Simulation summary

[r2SCAN] CuSc4Mg3 (space group P4/mmm, no. 123), neutral vacancy on the magnesium sublattice (V_{Mg}) (12-fold site), 32-atom simulation cell: density of states within about 0.4 eV of the Fermi energy = 0.992 states/eV per atom
[HSE06] PdAl (space group P213), Au substituting for Pd, 1 in 16: density of states within about 0.4 eV of the Fermi energy = 0.174 states/eV per atom
[r2SCAN] La2Ni2AsP (space group P-6m2), neutral Ni vacancy (next to 3 As), 24-atom cell: density of states within about 0.4 eV of the Fermi energy = 0.477 states/eV per atom
[r2SCAN] TiMo3S5Se3 (space group Cm), As substituting for Se (site 2 of 3), 1 in 6: density of states within about 0.4 eV of the Fermi energy = 0.473 states/eV per atom
[HSE06] Nb6SnS8 (space group P-3), Cl substituting for S (4-fold site), 1 in 24: density of states within about 0.4 eV of the Fermi energy = 0.141 states/eV per atom
[PBEsol] Au8Ni4Ba (space group I4/mmm, no. 139), neutral nickel interstitial (Ni_{i}), 26-atom simulation cell (remark: doubtful: it relaxed to a cell whose proportions differ from the given one's by over 8%): density of states within about 0.4 eV of the Fermi energy = 0.897 states/eV per atom
[r2SCAN] ZrHfSi2Bi2 (space group P4mm, no. 99): density of states within about 0.4 eV of the Fermi energy = 0.372 states/eV per atom
[OFR2] NbMn2 (space group P63/mmc), neutral Mn vacancy (site 1 of 2), 36-atom cell: density of states within about 0.4 eV of the Fermi energy = 1.379 states/eV per atom
[PBEsol] Zn3Zr2 (space group P4/mbm, no. 127), neutral vacancy on the zirconium sublattice (V_{Zr}), 30-atom simulation cell: density of states within about 0.4 eV of the Fermi energy = 0.672 states/eV per atom
[mBEEF] Si4GeSn3 (space group R3, no. 146), neutral tin on the germanium site (Sn_{Ge}), 32-atom simulation cell: density of states within about 0.4 eV of the Fermi energy = 0.228 states/eV per atom
[PBEsol] Nb2V2C3Si (space group P3m1, no. 156): density of states within about 0.4 eV of the Fermi energy = 0.544 states/eV per atom
[TM] YNi4Sb2 (space group P42/mnm), neutral Y vacancy, 28-atom cell: density of states within about 0.4 eV of the Fermi energy = 0.872 states/eV per atom
[HSEsol] CoMoVTi (space group P4mm, no. 99), copper dopant on a cobalt site (Cu_{Co}), site fraction 1/8: density of states within about 0.4 eV of the Fermi energy = 0.514 states/eV per atom
[PBEsol] BaHf4S8 (space group R-3m), neutral Hf vacancy (site 1 of 2), 26-atom cell (remark: doubtful): density of states within about 0.4 eV of the Fermi energy = 0.364 states/eV per atom
[vdW-DF-cx] RhNb4 (space group R-3m, no. 166): density of states within about 0.4 eV of the Fermi energy = 0.939 states/eV per atom
[SOGGA] CaAuBi (space group F-43m), Lu substituting for Ca, 1 in 8: density of states within about 0.4 eV of the Fermi energy = 0.237 states/eV per atom
[HSE06] Ta5HfN6 (space group P-3m1, no. 164), neutral nitrogen interstitial (N_{i}), 48-atom simulation cell: density of states within about 0.4 eV of the Fermi energy = 0.225 states/eV per atom
[PBEsol] Ni3Pt5Fe2 (space group P4/mmm, no. 123), copper dopant on a nickel site (Cu_{Ni}) (site 1 of 2), 16.7% Cu-doped: density of states within about 0.4 eV of the Fermi energy = 1.232 states/eV per atom, near-E_F spin polarization = -23.54 %, total spin moment m_s of the cell = 17.5 μ_B, largest local magnetic moment (spin contribution) = 2.916 μ_B
[rVV10] TiZrSeTe3 (space group Pm, no. 6), iron dopant on a titanium site (Fe_{Ti}), 12.5% Fe-doped: density of states within about 0.4 eV of the Fermi energy = 0.476 states/eV per atom, near-E_F spin polarization = -8.31 %, total spin moment m_s of the cell = 1.175 μ_B, largest local magnetic moment (spin contribution) = 1.654 μ_B
[r²SCAN+rVV10] YNi2GeP (space group I4mm): density of states within about 0.4 eV of the Fermi energy = 0.488 states/eV per atom
[LDA] Zr3CN (space group Imm2, no. 44): density of states within about 0.4 eV of the Fermi energy = 0.445 states/eV per atom
[r²SCAN+rVV10] Bi2Ta3S6 (space group P6_3/mcm, no. 193): density of states within about 0.4 eV of the Fermi energy = 0.362 states/eV per atom
[vdW-DF2] Ba4GeP (space group Fddd, no. 70), neutral vacancy on the germanium sublattice (V_{Ge}), 24-atom simulation cell: density of states within about 0.4 eV of the Fermi energy = 0.787 states/eV per atom
[PBEsol] TaHfC2 (space group R-3m, no. 166), neutral vacancy on the hafnium sublattice (V_{Hf}), 28-atom simulation cell: density of states within about 0.4 eV of the Fermi energy = 0.215 states/eV per atom
[HISS] Al3NiRhRu (space group P4mm, no. 99), germanium dopant on an aluminum site (Ge_{Al}) (next to 6 Al, 4 Ni and 4 Ru), site fraction 1/12: density of states within about 0.4 eV of the Fermi energy = 0.163 states/eV per atom
[WC] PdLa2Ge2 (space group C2/m, no. 12), neutral hydrogen at an interstitial site (H_{i}), 30-atom simulation cell: density of states within about 0.4 eV of the Fermi energy = 0.601 states/eV per atom
[HSE06] Ga11PdCa (space group P-1, no. 2), neutral vacancy on the gallium sublattice (V_{Ga}) (10-fold site), 26-atom simulation cell: density of states within about 0.4 eV of the Fermi energy = 0.296 states/eV per atom
[r2SCAN] Ti2CN (space group P-1, no. 2), oxygen dopant on a carbon site (O_{C}) (site 1 of 2), site fraction 1/6: density of states within about 0.4 eV of the Fermi energy = 0.354 states/eV per atom
[PBEsol] Al3ZnNb2 (space group P6_3/mmc, no. 194): density of states within about 0.4 eV of the Fermi energy = 0.389 states/eV per atom
[HSE06] SnRhHf (space group P-62c, no. 190), neutral oxygen at an interstitial site (O_{i}), 36-atom simulation cell: density of states within about 0.4 eV of the Fermi energy = 0.213 states/eV per atom
[BEEF-vdW] Nb6Si5 (space group C2/c, no. 15): density of states within about 0.4 eV of the Fermi energy = 0.544 states/eV per atom
[HSE06] Sr2Rh3CuGa4 (space group P-4m2), neutral Rh-on-Ga antisite (site 3 of 3), 30-atom cell: density of states within about 0.4 eV of the Fermi energy = 0.421 states/eV per atom